Task: estimate the r2SCAN result for gallium-site magnesium (Mg_Ga) (site 1 of 2) in GaB2P3 (space group P3m1) (1 in 8).
Answer: unit cell dimension a 3.385 Å, cell length c 17.27 Å, avg. dopant–NN distance (4 neighbors) 2.376 Å and volume change per atom -0.315 %